Computed values

When Y₃N₂ in C2/m is calculated with HSE06, the N(E) within ~0.4 eV of E_F is 0.263 states/eV per atom.

We ran HSE06 on TaFeRh₂ in P4/mmm (remark: doubtful) and found that its average volume per atom is 14.3 Å³/atom.

We ran r2SCAN on CdGa2SiN4 in I-42m (at 10 GPa) and found that its lattice constant a is 4.593 Å, its c-axis lattice parameter is 8.378 Å, its D_calc is 6.314 g/cm^3, its average nearest-neighbor distance is 1.836 Å and its ⟨d⟩ from the Ga site to its 4 NNs is 1.937 Å.

We ran HSE06 on SrMgS2O8 in R-3 and found that its lattice constant a is 4.808 Å, its c-axis lattice parameter is 21.57 Å, its D_calc is 3.507 g/cm^3, its average nearest-neighbor distance is 1.634 Å, its smallest first-neighbour distance of oxygen is 1.470 Å and its maximum first-shell O–neighbour separation r_max is 1.480 Å.

We ran PET-OMat-S (machine-learned potential) on MgMnSe₂ in Cm (remark: not the ground state) and found that its formation energy per atom is -0.83 eV/atom.

When niobium trialuminide (NbAl₃) in P4/mmm is calculated with HSE06, the formation energy per atom is -0.19 eV/atom. In experiments on NbAl3 (I4/mmm), the formation enthalpy is -28.4 kcal/mol (298 K).

We ran PET-MAD-S 1.6 (machine-learned potential) on Li₅CuO₂Te in P4/mmm and found that its elastic stiffness constant C44 is 16.50 GPa, its ν_H is 0.293, its longitudinal sound speed in the polycrystalline material is 4.757 km s⁻¹, its polycrystalline transverse sound velocity is 2.572 km s⁻¹ and its Debye temperature from elastic constants is 351.1 K.

We ran PBEsol on Mg₂YSi₂ in I4/mmm and found that its c-axis resistivity–mean free path product is 10.71 10⁻¹⁶ Ω m².

We ran non-SCC DFTB (tight binding) on 15R-SiC in R3m (-0.8% uniaxial strain along [11-20]) and found that its strain energy is 0.958 meV per atom and its uniaxial stress σ (positive in tension) is -3.674 GPa.

We ran TM on Rb2NaNbO4 in I-42m and found that its average volume per atom is 20.6 Å³/atom.

We ran AM05 on LaIrGa₃ in I4mm and found that its average volume per atom is 19.4 Å³/atom.

We ran r2SCAN on IrCu4Al3 in P3m1 and found that its D_calc is 8.223 g/cm^3, its average nearest-neighbor distance is 2.531 Å, its lattice constant a is 2.742 Å, its c-axis lattice parameter is 16.35 Å and its ⟨d⟩ from the Ir site to its 12 NNs is 2.665 Å.

We ran OFR2 on CdAg2TiS4 in I-4 and found that its direction-averaged hole mass m_h (harmonic mean) is 0.941 mₑ.

We ran PET-OMat-S (machine-learned potential) on Mn₃Ga₂Al in Cmmm (applied [010]–[001] shear of +3%) (remark: without LO-TO splitting) and found that its highest-frequency Γ mode without LO–TO splitting is 321 cm⁻¹.

We ran GW (G0W0@r2SCAN) on ScKTe2 in R3m and found that its calculated E_g (direct) is 2.428 eV.

We ran PBEsol on Cs₂Ba₂AsSb in P4mm and found that its direction-averaged hole mass m_h (harmonic mean) is 0.869 mₑ, its Hill shear modulus is 5.17 GPa, its Young's modulus (Voigt–Reuss–Hill average) is 13.77 GPa, its elastic stiffness constant C11 is 24.29 GPa and its elastic stiffness constant C12 is 3.70 GPa.

We ran HSE06+BSE on CsBaF₃ in R3c and found that its 589 nm refractive index with excitonic contributions included is 1.578.

We ran PBEsol on CsRbSr2Bi2 in P4mm and found that its direction-averaged hole mass m_h (harmonic mean) is 0.718 mₑ, its Hill shear modulus is 7.05 GPa, its Young's modulus (Voigt–Reuss–Hill average) is 18.27 GPa, its elastic stiffness constant C11 is 28.41 GPa and its elastic stiffness constant C12 is 4.17 GPa.

We ran PBEsol on ordered AlP₀.₈As₀.₂ in I4̄ (at 0.5 GPa) and found that its average volume per atom is 20.9 Å³/atom.

When ordered Sn₀.₁Ge₀.₃Si₀.₆ in R3m (+2.4% (0001) biaxial strain, out-of-plane dimension fixed) is calculated with r2SCAN0, the calculated energy gap is 1.44 eV.

When CdHg₄SeTe₄ in R3m (under biaxial strain of +4.5% in the (112̄0) plane) is calculated with SevenNet-l3i5 (machine-learned potential), the min. optical phonon freq. at Γ (imag. as negative) is 17.37 cm⁻¹.

When cadmium hafnate (CdHfO₃) in R3̄ is calculated with HSE06+BSE, the 589 nm refractive index with excitonic contributions included is 2.188.

When Al2Se3 in Cc (+1% biaxial strain in the (001) plane) is calculated with HISS, the calculated energy gap is 3.44 eV. In experiments on unstrained Al2Se3 (α, monoclinic, Cc), the band gap is 3.1 eV.

When Hf₂ZrS₄Se₂ in Cm is calculated with HSE06+D3, the maximum zone-centre phonon frequency ω_max of the modelled cell is 319.4 cm⁻¹ and the ΔH_mix relative to Hf₃S₄Se₂ (P31m) and Zr₃S₄Se₂ (P31m) is 0.623 meV per atom.

When LaZrCo2Si2 in P-3m1 is calculated with r2SCAN (remark: without LO-TO splitting), the highest-frequency Γ mode without LO–TO splitting is 315 cm⁻¹.

We ran PBEsol on GaB₃Sb₂As₂ in Cm and found that its formation energy per atom is 0.26 eV/atom.

We ran PBEsol on K₂CdGeS₄ in C2 and found that its average volume per atom is 26.4 Å³/atom.

We ran r2SCAN+SOC on Hf₃TiC₂N₂ in P4/mmm and found that its formation energy per atom is -1.54 eV/atom.

When KLi2As in R3m is calculated with r2SCAN, the average volume per atom is 25.3 Å³/atom.

When Ga₂AlAs₂P in Cm is calculated with r2SCAN, the D_calc is 4.379 g/cm^3, the average nearest-neighbor distance is 2.396 Å, the lattice constant a is 20.50 Å, the lattice parameter b is 3.949 Å, the c-axis lattice parameter is 6.506 Å and the β angle of the conventional unit cell is 90.02 degrees.

We ran r2SCAN on CdHg₃S₂Te₂ in R3m and found that its lattice constant a is 4.418 Å, its c-axis lattice parameter is 43.36 Å, its D_calc is 7.024 g/cm^3 and its average nearest-neighbor distance is 2.656 Å.

When KScS₂ in R3̄m is calculated with HSE06, the calculated E_g (direct) is 3.707 eV.